Compound; Symmetry; Case; Theory; Remark; Quadrupole coupling eQVzz/h of ⁴⁵Sc [MHz]
4H-carborundum; -; Mg incorporated on the Si sublattice neighboring Sc incorporated on the Si sublattice, 4H polytype, charge -1, spin 1, on the hexagonal site of Si and the quasi-cubic site of Si, about C1 symmetry, nucleus: Sc with 4 C at 2.10 to 2.18 Å, part of the defect, 2.1 Å from the atom with the most spin; DD-PBE0 on HSE06 geometries; "not checked against measurements; the ground state is unsure"; 9.65
wurtzite aluminium nitride; P6_3mc; Sc incorporated on the Al sublattice neighboring Zr incorporated on the Al sublattice, charge -1, spin 1, about Cs symmetry, nucleus: Sc with 4 N at 2.07 to 2.13 Å, part of the defect, 2.79 Å from the atom with the most spin; DD-PBE0 on HSE06 geometries; not checked against measurements; -13.9